Compound  Space group  Method  Result
K2NaCrBr6  #14  r2SCAN+U+rVV10  Vzz(K) -0.68 ×10²¹ V/m²; EFG asymmetry parameter η at the K site 0.28; magnitude of CQ(K) 0.994 MHz; highest NQR transition frequency for K 0.503 MHz; Vzz(Na) 0.102 ×10²¹ V/m²; EFG asymmetry parameter η at the Na site 0.77
CrMn2Ni9  #123  r2SCAN  Vzz(Cr) 1.70 ×10²¹ V/m²; EFG asymmetry parameter η at the Cr site 0.00; magnitude of CQ(Cr) 6.17 MHz; highest NQR transition frequency for Cr 3.09 MHz; Vzz(Mn) 0.24 ×10²¹ V/m²; EFG asymmetry parameter η at the Mn site 0.00
NiPd5Au2  Pbam  r2SCAN  Vzz(Ni) -2.69 ×10²¹ V/m²; EFG asymmetry parameter η at the Ni site 0.89; magnitude of CQ(Ni) 10.5 MHz; highest NQR transition frequency for Ni 5.92 MHz
Fr2TaSCl5  #107  r2SCAN+rVV10  Vzz(S) -5.90 ×10²¹ V/m²; EFG asymmetry parameter η at the S site 0.00; magnitude of CQ(S) 9.89 MHz; highest NQR transition frequency for S 4.95 MHz
Rb3Na3CdI8  #166  r2SCAN+rVV10  Vzz(Rb) -3.12 ×10²¹ V/m²; EFG asymmetry parameter η at the Rb site 0.00; magnitude of CQ(Rb) 10.1 MHz; highest NQR transition frequency for Rb 5.03 MHz; Vzz(Na) 0.17 ×10²¹ V/m²; EFG asymmetry parameter η at the Na site 0.33
CsTlHgCl4  #11  r2SCAN+rVV10  Vzz(Cs) -1.27 ×10²¹ V/m²; EFG asymmetry parameter η at the Cs site 0.73; magnitude of CQ(Cs) 0.105 MHz; highest NQR transition frequency for Cs 0.021 MHz; Vzz(Tl) -8.83 ×10²¹ V/m²; EFG asymmetry parameter η at the Tl site 0.29
HfPN3  #15  r2SCAN  Vzz(P) -4.93 ×10²¹ V/m²; EFG asymmetry parameter η at the P site 0.48
Rb2ThSnTe4  #10  r2SCAN+rVV10  Vzz(Th) -13.7 ×10²¹ V/m²; EFG asymmetry parameter η at the Th site 0.63; magnitude of CQ(Th) 1032 MHz; highest NQR transition frequency for Th 290 MHz; Vzz(Sn) 3.48 ×10²¹ V/m²; EFG asymmetry parameter η at the Sn site 0.01
Cu2HgSnS4  #31  r2SCAN  Vzz(Cu) -0.91 ×10²¹ V/m²; EFG asymmetry parameter η at the Cu site 0.96; magnitude of CQ(Cu) 4.84 MHz; highest NQR transition frequency for Cu 2.77 MHz; Vzz(Sn) 1.20 ×10²¹ V/m²; EFG asymmetry parameter η at the Sn site 0.98
NaLi2AlH6  #146  r2SCAN  Vzz(Na) 0.70 ×10²¹ V/m²; EFG asymmetry parameter η at the Na site 0.00; magnitude of CQ(Na) 1.76 MHz; highest NQR transition frequency for Na 0.882 MHz; Vzz(Al) 0.009 ×10²¹ V/m²; EFG asymmetry parameter η at the Al site 0.00
Ba2AlTe4  #11  r2SCAN+rVV10  Vzz(Al) 1.93 ×10²¹ V/m²; EFG asymmetry parameter η at the Al site 0.36; magnitude of CQ(Al) 6.84 MHz; highest NQR transition frequency for Al 2.00 MHz
MnCo2PtN  #123  r2SCAN  Vzz(Mn) -2.39 ×10²¹ V/m²; EFG asymmetry parameter η at the Mn site 0.00; magnitude of CQ(Mn) 19.0 MHz; highest NQR transition frequency for Mn 5.71 MHz; Vzz(Co) -1.74 ×10²¹ V/m²; EFG asymmetry parameter η at the Co site 0.68